monoclinic GaRuO4 (P21/c), inner-shell 2p electrons of Ga atoms, reference: gallium, in space group 64 by DFT (r2SCAN) => binding energy from the valence band top 1115.49 eV, binding energy shift -0.91 eV, initial state part of the shift -2.45 eV, screening part of the shift 1.54 eV
ZrSiO4 (I41/amd), Zr 3d5/2 core level by hybrid DFT (HSE06) => binding energy from the valence band top 178.41 eV
2H-CuScO2 (P63/mmc), O 1s core level, reference: IrO2, in space group 136 by DFT (r2SCAN) => binding energy from the valence band top 529.65 eV, binding energy shift -0.35 eV, initial state part of the shift -1.76 eV, screening part of the shift 1.40 eV
Ag2CdSiS4 (Pmn21), S 2p3/2 core level by hybrid DFT (HSE06) => binding energy from the valence band top 160.89 eV
Sc6WO12 (R-3), Sc 2p core level, reference: scandium, in space group 194 by DFT (r2SCAN) => binding energy from the valence band top 398.44 eV, binding energy shift 0.14 eV, initial state part of the shift -2.41 eV, screening part of the shift 2.55 eV
Y2VO5 (C2/c), O 1s core level by r2SCAN+U => binding energy from the valence band top 530.02 eV
orthorhombic Sr2SnSe3F2 (Pnma), inner-shell 3d electrons of Sn atoms, reference: white tin, in space group 141 by DFT (r2SCAN) => binding energy from the valence band top 485.62 eV, binding energy shift 0.72 eV, initial state part of the shift -0.35 eV, screening part of the shift 1.07 eV
orthorhombic Mg2C3 (dimagnesium tricarbide) (Pnnm), inner-shell 2p electrons of Mg atoms, reference: magnesium, in space group 194 by DFT (r2SCAN) => binding energy from the valence band top 49.68 eV, binding energy shift 0.18 eV, initial state part of the shift -1.22 eV, screening part of the shift 1.41 eV
2H-molybdenum(IV) sulfide (P63/mmc), inner-shell 2p electrons of S atoms, reference: 2H-TaS2, in space group 194 by DFT (r2SCAN) => binding energy from the valence band top 161.81 eV, binding energy shift 1.00 eV, initial state part of the shift 0.81 eV, screening part of the shift 0.19 eV
rock-salt lead(II) selenide (Fm-3m), inner-shell 4f electrons of Pb atoms, reference: lead, in space group 225 by DFT (r2SCAN) => binding energy from the valence band top 137.33 eV, binding energy shift 0.43 eV, initial state part of the shift -0.27 eV, screening part of the shift 0.70 eV
trirutile-type nickel(II) antimonate, inner-shell 1s electrons of O atoms, reference: IrO2, in space group 136 by DFT (r2SCAN) => binding energy from the valence band top 529.47 eV, binding energy shift -0.53 eV, initial state part of the shift -2.10 eV, screening part of the shift 1.56 eV
trigonal Ge3SiO8 (P3221), inner-shell 2p3/2 electrons of Si atoms by hybrid DFT (HSE06) => binding energy from the valence band top 98.33 eV